DFT results

## HfYB4 [Pmmm]
mBEEF results
volume per atom: 10.8 A^3/atom

## Sr2SBr2 [R-3m]
PET-OMAD-S+D3(BJ) (machine-learned potential) results
volume per atom: 30.1 A^3/atom

## Co2Sn3Pb [Fmm2], at 2 GPa
PET-OMat-S (machine-learned potential) results
volume per atom: 18.8 A^3/atom

## CdPb3SeTe3 [R3m]
r2SCAN results
volume per atom: 31.7 A^3/atom